DFT results

BiAlSCl4 in I-4, window: 120 400; r²SCAN+rVV10; position of the strongest Raman peak between 120 and 400 cm⁻¹: 298 cm^-1; absolute Raman efficiency of the dominant line in the 120–400 cm⁻¹ window: 285.6 10⁻⁹ per cm and steradian; total Raman scattering efficiency in the 120–400 cm⁻¹ range (excluding LO modes): 833.7 10⁻⁹ per cm and steradian; area of the most intense Raman band in the 120–400 cm⁻¹ range as a percentage of the full-spectrum area: 13 %; maximum zone-center phonon frequency without the nonanalytic correction: 520 cm^-1
tetragonal LuOI in P4/nmm, window: 120 400; r2SCAN meta-GGA; position of the strongest Raman peak between 120 and 400 cm⁻¹: 376 cm^-1; absolute Raman efficiency of the dominant line in the 120–400 cm⁻¹ window: 47.7 10⁻⁹ per cm and steradian; total Raman scattering efficiency in the 120–400 cm⁻¹ range (excluding LO modes): 51.0 10⁻⁹ per cm and steradian; contribution of the strongest Raman mode between 120 and 400 cm⁻¹ to the total peak area above 50 cm⁻¹ (without longitudinal optical modes): 11 %; maximum zone-center phonon frequency without the nonanalytic correction: 533 cm^-1
tetragonal TeSeO₄ in P-4, window: 120 400; r2SCAN meta-GGA; position of the strongest Raman peak between 120 and 400 cm⁻¹: 226 cm^-1; absolute Raman efficiency of the dominant line in the 120–400 cm⁻¹ window: 205.8 10⁻⁹ per cm and steradian; total Raman scattering efficiency in the 120–400 cm⁻¹ range (excluding LO modes): 974.2 10⁻⁹ per cm and steradian; area of the most intense Raman band in the 120–400 cm⁻¹ range as a percentage of the full-spectrum area: 7 %; maximum zone-center phonon frequency without the nonanalytic correction: 894 cm^-1
orthorhombic PbLiCl₃ in Cmcm, window: 120 400; DFT (PBEsol); position of the strongest Raman peak between 120 and 400 cm⁻¹: 196 cm^-1; absolute Raman efficiency of the dominant line in the 120–400 cm⁻¹ window: 402.6 10⁻⁹ per cm and steradian; total Raman scattering efficiency in the 120–400 cm⁻¹ range (excluding LO modes): 783.1 10⁻⁹ per cm and steradian; contribution of the strongest Raman mode between 120 and 400 cm⁻¹ to the total peak area above 50 cm⁻¹ (without longitudinal optical modes): 43 %; maximum zone-center phonon frequency without the nonanalytic correction: 360 cm^-1
LiNbTeO5 in P21, window: 120 400; r2SCAN meta-GGA; position of the strongest Raman peak between 120 and 400 cm⁻¹: 243 cm^-1; absolute Raman efficiency of the dominant line in the 120–400 cm⁻¹ window: 215.9 10⁻⁹ per cm and steradian; total Raman scattering efficiency in the 120–400 cm⁻¹ range (excluding LO modes): 1544.7 10⁻⁹ per cm and steradian; area of the most intense Raman band in the 120–400 cm⁻¹ range as a percentage of the full-spectrum area: 6 %; maximum zone-center phonon frequency without the nonanalytic correction: 890 cm^-1
orthorhombic Ga₂CaBr₅Cl in P2₁2₁2₁, window: 120 400; r2SCAN meta-GGA; position of the strongest Raman peak between 120 and 400 cm⁻¹: 180 cm^-1; absolute Raman efficiency of the dominant line in the 120–400 cm⁻¹ window: 258.1 10⁻⁹ per cm and steradian; total Raman scattering efficiency in the 120–400 cm⁻¹ range (excluding LO modes): 625.0 10⁻⁹ per cm and steradian; area of the most intense Raman band in the 120–400 cm⁻¹ range as a percentage of the full-spectrum area: 27 %; maximum zone-center phonon frequency without the nonanalytic correction: 341 cm^-1
Li2WO3(TeO3) in R3; r²SCAN+rVV10 (remark: with a line 84% as strong at 255 cm⁻¹); position of the strongest Raman peak between 120 and 400 cm⁻¹: 135 cm^-1
monoclinic NbKO₃ in C2/m, window: 120 400; r2SCAN meta-GGA (remark: with a line 94% as strong at 386 cm⁻¹); position of the strongest Raman peak between 120 and 400 cm⁻¹: 294 cm^-1
trigonal Nb₂Mg₄O₉ in P-3c1, window: 120 400; r2SCAN meta-GGA; position of the strongest Raman peak between 120 and 400 cm⁻¹: 146 cm^-1; absolute Raman efficiency of the dominant line in the 120–400 cm⁻¹ window: 63.3 10⁻⁹ per cm and steradian; total Raman scattering efficiency in the 120–400 cm⁻¹ range (excluding LO modes): 200.5 10⁻⁹ per cm and steradian; area of the most intense Raman band in the 120–400 cm⁻¹ range as a percentage of the full-spectrum area: 13 %; maximum zone-center phonon frequency without the nonanalytic correction: 807 cm^-1
Rb7PaTa6O21 in R3, window: 120 400; r2SCAN meta-GGA; position of the strongest Raman peak between 120 and 400 cm⁻¹: 227 cm^-1; absolute Raman efficiency of the dominant line in the 120–400 cm⁻¹ window: 647.3 10⁻⁹ per cm and steradian; total Raman scattering efficiency in the 120–400 cm⁻¹ range (excluding LO modes): 2666.0 10⁻⁹ per cm and steradian; area of the most intense Raman band in the 120–400 cm⁻¹ range as a percentage of the full-spectrum area: 14 %; maximum zone-center phonon frequency without the nonanalytic correction: 839 cm^-1